Computed values

formula  system  functional  remark  intrinsic coercive field for forward switching, from the steepest slope of the energy path [MV/cm]  theoretical intrinsic coercivity from the steepest slope of the polarization-reversal path, backward [MV/cm]
gadolinium-doped wurtzite AlN (16.7% of cation sites)  (0001) film at +2% biaxial strain, one quasi-random Al40Gd8N48 cell, uniform polarization reversal through the layered hexagonal structure  r2SCAN+rVV10  this method missed its lab check; real films switch at far lower fields  27.4  26.9
wurtzite ZnO with Mg on 66.7% of the cation sites  (0001) film at +1% biaxial strain, one quasi-random Mg32Zn16O48 cell, uniform polarization reversal through the layered hexagonal structure  DFT-LDA  the same calculation in r2SCAN+rVV10 missed its lab check; real films switch at far lower fields  12.6  12.6
polar o-Hf₀.₅Zr₀.₅O₂ with 12.5% of the cations replaced by Te  stress-free, one quasi-random Hf14Zr14Te4O64 cell, uniform polarization reversal with oxygen crossing the cation planes, through Pbcm  r2SCAN+rVV10  this method missed its lab check; real films switch at far lower fields  17.5  18.7
magnesium-doped wurtzite ZnO (16.7% of cation sites)  (0001) film at -2% biaxial strain, one quasi-random Zn40Mg8O48 cell, uniform polarization reversal through the layered hexagonal structure  r2SCAN+rVV10  this method missed its lab check; real films switch at far lower fields  38.7  38.3
polar o-Hf₀.₅Zr₀.₅O₂ with 6.25% of the cations replaced by Ti  (111) film at -3% biaxial strain, one quasi-random Hf15Zr15Ti2O64 cell, uniform polarization reversal through the tetragonal structure  r2SCAN+rVV10  this method missed its lab check; real films switch at far lower fields  8.9  9.6
polar Pca2₁ phase of HfO₂ with 6.25 cat.% Gd and 6.25 cat.% Ta  stress-free, one quasi-random Hf28Gd2Ta2O64 cell, uniform polarization reversal with oxygen crossing the cation planes, through Pbcm  DFT (r2SCAN)  the same calculation in r2SCAN+rVV10 missed its lab check; real films switch at far lower fields  18.7  18.5
polar orthorhombic ZrO₂ (space group Pca2_1) with 12.5% of the cations replaced by Nb and 6.25% of the anions replaced by N  stress-free, one quasi-random Zr28Nb4O60N4 cell, uniform polarization reversal with the polar and spacer layers swapping roles  r2SCAN+rVV10  this method missed its lab check; real films switch at far lower fields  10.1  7.9
polar orthorhombic (Pca21) Hf0.5Zr0.5O2 with Lu on 12.5% of the cation sites and Ta on 12.5% of the cation sites  stress-free, one quasi-random Hf12Zr12Lu4Ta4O64 cell, uniform polarization reversal with oxygen crossing the cation planes, through Pbcm  r2SCAN+rVV10  this method missed its lab check; real films switch at far lower fields  16.2  16.8
lanthanum-doped wurtzite Ga₀.₇₅Sc₀.₂₅N (2.08% of cation sites)  stress-free, one quasi-random Ga35Sc12LaN48 cell, uniform polarization reversal through the layered hexagonal structure  r2SCAN+rVV10  this method missed its lab check; real films switch at far lower fields  25.9  25.7
polar orthorhombic (Pca21) HfO2 with Si on 6.25% of the cation sites  (001) film at 0% biaxial strain, one quasi-random Hf30Si2O64 cell, uniform polarization reversal through the tetragonal structure  DFT (PBEsol)  the same calculation in r2SCAN+rVV10 missed its lab check; the tetragonal structure is distorted; real films switch at far lower fields  12.7  13.8
polar orthorhombic (Pca21) HfO₂ with Sr on 3.12% of the cation sites and compensating vacancies on 1.56% of the O sites  (111) film at -1% biaxial strain, one quasi-random Hf31SrO63 cell, uniform polarization reversal with oxygen crossing the cation planes, through Pbcm  r2SCAN+rVV10  this method missed its lab check; real films switch at far lower fields  18.9  20.0
polar orthorhombic HfO₂ (space group Pca2_1) with 6.25% of the cations replaced by La and 3.12% of the anions replaced by F  stress-free, one quasi-random Hf30La2O62F2 cell, uniform polarization reversal through the tetragonal structure  DFT (PBEsol)  the same calculation in r2SCAN+rVV10 missed its lab check; the tetragonal structure is distorted; real films switch at far lower fields  16.0  14.3
HfO₂, polar orthorhombic phase (Pca21)  (111) film at -3% biaxial strain, uniform polarization reversal with oxygen crossing the cation planes, through Pbcm  DFT (PBEsol)  the same calculation in r2SCAN+rVV10 missed its lab check; real films switch at far lower fields  16.0  16.0
polar orthorhombic (Pca21) ZrO₂ with Gd on 6.25% of the cation sites and compensating vacancies on 1.56% of the O sites  (111) film at +1% biaxial strain, one quasi-random Zr30Gd2O63 cell, uniform polarization reversal through the tetragonal structure  DFT (PBEsol)  the same calculation in r2SCAN+rVV10 missed its lab check; the tetragonal structure is distorted; real films switch at far lower fields  7.6  5.4
lutetium-doped wurtzite AlN (8.33% of cation sites)  (0001) film at +3% biaxial strain, one quasi-random Al44Lu4N48 cell, uniform polarization reversal through the layered hexagonal structure  r2SCAN+rVV10  this method missed its lab check; real films switch at far lower fields  22.0  22.0
polar orthorhombic (Pca21) Hf₀.₅Zr₀.₅O₂ with Ca on 3.12% of the cation sites and compensating vacancies on 1.56% of the O sites  (111) film at -2% biaxial strain, one quasi-random Zr16Hf15CaO63 cell, uniform polarization reversal through the tetragonal structure  DFT (PBEsol)  the same calculation in r2SCAN+rVV10 missed its lab check; the tetragonal structure is distorted; real films switch at far lower fields  8.9  7.5
polar orthorhombic (Pca21) Hf0.5Zr0.5O2 with Sc on 6.25% of the cation sites and F on 3.12% of the anion sites  stress-free, one quasi-random Hf15Zr15Sc2O62F2 cell, uniform polarization reversal with oxygen crossing the cation planes, through Pbcm  DFT (r2SCAN)  the same calculation in r2SCAN+rVV10 missed its lab check; real films switch at far lower fields  15.8  15.7
Pca2_1 HfO₂:(Y,Ti) with 6.25% Y and 3.12% Ti on the cation sublattice and 1.56% charge-compensating V_O on the O sublattice  stress-free, one quasi-random Hf29Y2TiO63 cell, uniform polarization reversal with the polar and spacer layers swapping roles  DFT (PBEsol)  the same calculation in r2SCAN+rVV10 missed its lab check; another path to the same state is lower; real films switch at far lower fields  14.7  13.9
wurtzite AlN with Sc on 50% of the cation sites  (0001) film at -3% biaxial strain, one quasi-random Al24Sc24N48 cell, uniform polarization reversal through the layered hexagonal structure  r2SCAN+rVV10  this method missed its lab check; real films switch at far lower fields  22.4  22.0
polar o-HfO₂ with 6.25% of the cations replaced by Ti  (111) film at +2% biaxial strain, one quasi-random Hf30Ti2O64 cell, uniform polarization reversal through the tetragonal structure  DFT (PBEsol)  the same calculation in r2SCAN+rVV10 missed its lab check; the tetragonal structure is distorted; real films switch at far lower fields  10.9  17.2
wurtzite Al0.75Sc0.25N with Zr on 12.5% of the cation sites and compensating vacancies on 4.17% of the cation sites  stress-free, one quasi-random Al28Sc12Zr6N48 cell, uniform polarization reversal through the layered hexagonal structure  DFT (PBEsol)  the same calculation in r2SCAN+rVV10 missed its lab check; real films switch at far lower fields  6.5  4.9
Pca2_1 Hf₀.₅Zr₀.₅O₂:(Y,Ga) with 6.25% Y and 6.25% Ga on the cation sublattice and 3.12% charge-compensating V_O on the O sublattice  stress-free, one quasi-random Hf14Zr14Y2Ga2O62 cell, uniform polarization reversal through the tetragonal structure  r2SCAN+rVV10  this method missed its lab check; the tetragonal structure is distorted; real films switch at far lower fields  7.7  4.0
gadolinium-doped wurtzite GaN (8.33% of cation sites)  (0001) film at -2% biaxial strain, one quasi-random Ga44Gd4N48 cell, uniform polarization reversal through the layered hexagonal structure  DFT (r2SCAN)  the same calculation in r2SCAN+rVV10 missed its lab check; real films switch at far lower fields  50.8  51.1
Pca2_1 ZrO₂:(Y,Ti) with 6.25% Y and 3.12% Ti on the cation sublattice and 1.56% charge-compensating V_O on the O sublattice  stress-free, one quasi-random Zr29Y2TiO63 cell, uniform polarization reversal with the polar and spacer layers swapping roles  DFT (r2SCAN)  the same calculation in r2SCAN+rVV10 missed its lab check; real films switch at far lower fields  6.5  5.0
polar Pca2₁ phase of ZrO₂ with 6.25 cat.% In and 6.25 cat.% Nb  stress-free, one quasi-random Zr28In2Nb2O64 cell, uniform polarization reversal with oxygen crossing the cation planes, through Pbcm  DFT-LDA  the same calculation in r2SCAN+rVV10 missed its lab check; real films switch at far lower fields  14.2  13.9
wz-GaN:Mg,Ti with 8.33% Mg and 8.33% Ti as percentages of all cation sites  stress-free, one quasi-random Ga40Mg4Ti4N48 cell, uniform polarization reversal through the layered hexagonal structure  DFT-LDA  the same calculation in r2SCAN+rVV10 missed its lab check; real films switch at far lower fields  32.3  31.0
Zr-doped polar orthorhombic (Pca2_1) HfO₂ with Zr on 75% of cation sites, the dopants filling adjacent cation planes normal to the polar phase's c axis in turn  stress-free, Zr24Hf8O64 cell, uniform polarization reversal through the tetragonal structure  DFT (PBEsol)  the same calculation in r2SCAN+rVV10 missed its lab check; real films switch at far lower fields  12.4  12.4
polar orthorhombic (Pca21) ZrO₂ with Sr on 3.12% of the cation sites and compensating vacancies on 1.56% of the O sites  (111) film at +2% biaxial strain, one quasi-random Zr31SrO63 cell, uniform polarization reversal with oxygen crossing the cation planes, through Pbcm  DFT-LDA  the same calculation in r2SCAN+rVV10 missed its lab check; real films switch at far lower fields  17.9  15.8
polar Pca2₁ phase of ZrO₂ with 3.12 cat.% Sc and 3.12 cat.% Nb  stress-free, one quasi-random Zr30ScNbO64 cell, uniform polarization reversal with the polar and spacer layers swapping roles  r2SCAN+rVV10  this method missed its lab check; another path to the same state is lower; real films switch at far lower fields  15.2  15.6
polar o-HfO₂ with 6.25% of the cations replaced by Ce  stress-free, one quasi-random Hf30Ce2O64 cell, uniform polarization reversal through the tetragonal structure  r2SCAN+rVV10  this method missed its lab check; real films switch at far lower fields  17.1  16.7
wurtzite GaN with Sc on 33.3% of the cation sites  (0001) film at +1% biaxial strain, one quasi-random Ga32Sc16N48 cell, uniform polarization reversal through the layered hexagonal structure  DFT (PBEsol)  the same calculation in r2SCAN+rVV10 missed its lab check; real films switch at far lower fields  20.5  20.5
scandium-doped wurtzite AlN (8.33% of cation sites)  (0001) film at -1% biaxial strain, one quasi-random Al44Sc4N48 cell, uniform polarization reversal through the layered hexagonal structure  r2SCAN+rVV10  this method missed its lab check; real films switch at far lower fields  39.5  39.6